Crystal  Case  Theory  Remark  Dissociation energy D_0 [eV]
gas-phase dissociation MnCp(CO)2(NCMe)⁺ → MnCp(CO)(NCMe)⁺ + CO  NCMe: acetonitrile  ωB97M-V//ωB97X-D3(BJ)  not checked against measurements; far from the other functionals; the double hybrid and the other functionals disagree; a ground state's spin is unsure  0.59
gas-phase dissociation CoFCl(tmeda)⁺ → CoF(tmeda) + Cl⁺  tmeda: tetramethylethylenediamine  ωB97M-V//ωB97X-D3(BJ)  not checked against measurements  9.84
gas-phase dissociation Cu(MeCp)2⁻ → Cu(MeCp)⁻ + MeCp  -  ωB97M-V//ωB97X-D3(BJ)  not checked against measurements  3.31
gas-phase dissociation Co(CO)(NO)(py)⁺ → Co(NO)(py)⁺ (rearranged) + CO  py: pyridine  ωB97M-V//ωB97X-D3(BJ)  not checked against measurements; spin-contaminated; a ground state's spin is unsure  0.71
gas-phase dissociation YH(NMe2)2⁻ → YH(NMe2) + NMe2⁻  -  ωB97M-V//ωB97X-D3(BJ)  not checked against measurements  3.60
gas-phase dissociation Mg(NH2)(NHtBu)⁻ → Mg(NH2) + NHtBu⁻  -  ωB97M-V//ωB97X-D3(BJ)  not checked against measurements  2.79
the gas-phase dissociation Te(NEt2)(OH)⁺ → Te(NEt2)⁺ + OH  -  ωB97M-V//ωB97X-D3(BJ)  not checked against measurements; a ground state's spin is unsure; spin-contaminated; the ion is at best metastable  2.68
gas-phase dissociation TiCl3(hmds)⁻ → TiCl3⁻ + hmds  hmds: bis(trimethylsilyl)amido  ωB97M-V//ωB97X-D3(BJ)  not checked against measurements  4.00
the gas-phase dissociation MgCp(NEt2)⁻ → Mg(NEt2)⁻ + Cp  -  ωB97M-V//ωB97X-D3(BJ)  not checked against measurements; the ion is at best metastable  2.37
gas-phase unimolecular decomposition of the Co(CF<sub>3</sub>)(CO)<sub>3</sub> cation to the Co(CO)<sub>3</sub> cation and neutral CF<sub>3</sub>  -  ωB97M-V//ωB97X-D3(BJ)  not checked against measurements  1.31
the gas-phase dissociation VCl3(NiPr2)⁻ → VCl3 + NiPr2⁻  -  ωB97M-V//ωB97X-D3(BJ)  not checked against measurements  4.98
gas-phase dissociation GeCl2(NMe2)2⁺ → GeCl2(NMe2) + NMe2⁺ (rearranged)  -  ωB97M-V//ωB97X-D3(BJ)  not checked against measurements  0.72